DFT results

r²SCAN run on Sc4(SO3)(SO4)5 (P1), gap: HSE06, wavelength: 589, thickness: 500 finished: calculated Kane energy at the minimum direct band gap = 0.02 eV
r2SCAN+rVV10 run on Cs2LiAlSb2 (Ibam), gap: HSE06, wavelength: 589, thickness: 500 finished: calculated Kane energy at the minimum direct band gap = 0.00 eV
r2SCAN+rVV10 run on orthorhombic CsLuHf2O6 (Immm, No. 71), gap: HSE06, wavelength: 589, thickness: 500 finished: calculated Kane energy at the minimum direct band gap = 0.90 eV
r2SCAN+U run on cubic Ni7O8 (Fm-3m, No. 225), gap: HSE06, wavelength: 589, thickness: 500 finished: calculated Kane energy at the minimum direct band gap = 0.00 eV
r²SCAN run on rhombohedral ordered Sr0.5Ca0.5F2 (R-3m, No. 166), gap: HSE06, wavelength: 589, thickness: 500 finished: calculated Kane energy at the minimum direct band gap = 2.72 eV
r²SCAN run on cubic ordered Sc0.25Ga0.75N (Pm-3m, No. 221), gap: HSE06, wavelength: 589, thickness: 500 finished: calculated Kane energy at the minimum direct band gap = 0.02 eV
r²SCAN run on orthorhombic K2Cu2TiSe4 (P222, No. 16), gap: HSE06, wavelength: 589, thickness: 500 finished: calculated Kane energy at the minimum direct band gap = 0.04 eV
r²SCAN run on cristobalite-type BPO4 (I-4), gap: HSE06, wavelength: 589, thickness: 500 finished: calculated Kane energy at the minimum direct band gap = 0.15 eV
r2SCAN+U run on rhombohedral MnMo2O4 (R-3m, No. 166), gap: HSE06, wavelength: 589, thickness: 500 finished: calculated Kane energy at the minimum direct band gap = 0.00 eV
r2SCAN+rVV10 run on rhombohedral Al3RhO6 (R-3, No. 148), gap: HSE06, wavelength: 589, thickness: 500 finished: calculated Kane energy at the minimum direct band gap = 0.09 eV
r²SCAN run on orthorhombic La2SeS2 (Pnma, No. 62), gap: G0W0, wavelength: 589, thickness: 500 finished: calculated Kane energy at the minimum direct band gap = 0.00 eV
r²SCAN run on monoclinic CuGe4P3 (Pc, No. 7), gap: HSE06, wavelength: 589, thickness: 500 finished: calculated Kane energy at the minimum direct band gap = 0.00 eV